ordered GeS0.75Se0.25 (P4/mmm); MACE-MPA-0 (machine-learned potential) (remark: without LO-TO splitting); ω_max(Γ) 222 cm⁻¹
MoSnO4 (P213); DD-RSH-CAM; calculated Eg 4.83 eV
Sr2Ir (Fm-3m); HSE (remark: doubtful: it includes the strain energy of another functional's geometry); formation energy from the elements -0.04 eV atom⁻¹
MnP-type tungsten phosphide; HSE; calculated Eg 0.00 eV; vs measured: band gap 0 eV (B31, a metal, no gap)
InSbF6 (C2/m); MGGAC (remark: doubtful); electron band mass 0.60 m_0
MgRh3B (Pm-3m); vdW-DF3-opt1 (remark: without LO-TO splitting); ω_max(Γ) 591 cm⁻¹
CaAg2Ge2 (I4/mmm), -1% uniaxial strain along [110]; r²SCAN; mean transverse strain ε_trans 0.323 %
ZrMoSi (P-62m); GGA-PBEsol (remark: doubtful); basal-plane resistivity due to electron-phonon scattering at 300 K 179.6 uOhm cm; phonon-limited electrical resistivity ρc at 300 K 74.03 uOhm cm; electron-phonon coupling constant λ 0.856; electron mean free path at 300 K 1.409 nm
CaMg3Te4 (P-43m); PET-OMat-S (machine-learned potential); incompressibility 31 GPa
InAl2CNO (R-3m); GGA-PBEsol; elastic stiffness c44 88.07 GPa; νH 0.271; vL (polycrystal) 7.659 km/s; vt (polycrystal) 4.292 km/s; Debye temperature (elastic) 628.5 K
chalcopyrite AgInS2 (I-42d); GGA-PBEsol; incompressibility 63 GPa; vs measured: bulk modulus 54.1 GPa (chalcopyrite)
AlB2N3 (Imm2), at 4 GPa; PBEsol+D3; calculated minimum direct band gap 3.198 eV
Na2AcYTeS3 (Pm); r²SCAN (remark: doubtful); hole effective mass (harmonic mean over directions) 0.639 m_0
FeTe5 (C2/m); HSE (remark: doubtful); formation energy from the elements -0.03 eV atom⁻¹
TiVAlN (P-6m2); PET-MAD-S 1.6 (machine-learned potential) (remark: without LO-TO splitting); ω_max(Γ) 564 cm⁻¹
ZnHfN2 (R-3m); AM05 (remark: without LO-TO splitting); ω_max(Γ) 811 cm⁻¹